DFT results

Compound; Symmetry; System; Theory; Remark; Result
YAuO3; P21/m, No. 11; -; r²SCAN; -; "root-mean-square displacement of Y along one axis at 298 K 0.067 Å; root-mean-square displacement of Au along one axis at 298 K 0.063 Å; root-mean-square displacement of O along one axis at 298 K 0.079 Å"
Zr2TlC; P63/mmc; holes; r2SCAN + SOC; The undoped crystal's own electrons and holes change the coefficient by 10 μV/K or more up to 10²¹ per cm³ at 300 K, up to 10²¹ at 600 K and up to 10²¹ at 900 K, and the second set's often at heavier doping and lower temperature too. Those values hang on the overlap, and on giving electrons and holes the same relaxation time. r2SCAN can close a real gap. HSE06 gives these bands no gap; "thermopower at 900 K for a doping level of 1e+18 cm⁻³ 20 μV K⁻¹; thermopower at 900 K for a doping level of 1e+19 cm⁻³ 20 μV K⁻¹; thermopower at 900 K for a doping level of 1e+20 cm⁻³ 20 μV K⁻¹; thermopower at 900 K for a doping level of 1e+21 cm⁻³ 19 μV K⁻¹"
CuScGeTe3; Cmcm, No. 63; -; r2SCAN+rVV10; "has imaginary modes; without LO-TO splitting"; highest phonon wavenumber at q = 0 (without LO–TO splitting) 242 1/cm
Ag2Mn(BO3)2; R-3, No. 148; at T = 300 K; r2SCAN+U; -; "Λ_median of heat-carrying phonons 9.5 nm; median speed of heat-carrying phonons 2.8 km/s; κ-weighted median phonon relaxation time 4.4 ps"